First-principles data

With PBEsol, we obtain for substitutional Se on the Sb site (Se_Sb) in Ga2Al2P3Sb (Pm, No. 6) (1 in every 4 substituted) an energy of substitution of -0.3 eV.